1. Ag3Au7(510) surface in #12: r2SCAN meta-GGA vacuum work function 4.93 eV
2. Ga3SiCN3 in Pm, neutral N vacancy: r2SCANh change in net spin moment caused by a single vacancy 1 μ_B
3. Fe3Ga2Ge4 in #63: r2SCAN meta-GGA calculated density 7.71 g/cm^3, energy relative to the most stable decomposition products 156 meV atom⁻¹, atomization energy per atom 3.82 eV per atom, electronic DOS g(EF) 0.22 per eV per atom
4. BaZnSnS4 in #43: r2SCAN+rVV10 calculated energy gap 2.75 eV; vs lab value: band gap = 3.25 eV (orthorhombic)